First-principles data

When the (112̄0) face of Co₄Ir₃ [R3m, rhombohedral] (5.2 Å film) is calculated with DFT (PBEsol), the E_surf is 2.98 J m⁻².